When the point defect P_Sb (site 1 of 5) in ordered Ga0.8Al0.2Sb in #8 (sublattice concentration 1/15) is calculated with r2SCAN, the energy of substitution is -0.32 eV. We ran r2SCAN on Sb substituting for Te (site 1 of 8) in WMo3Te8 in Pm (1 in 16) (remark: doubtful: it includes the strain energy of another functional's geometry) and found that its energy of substitution is 0.98 eV.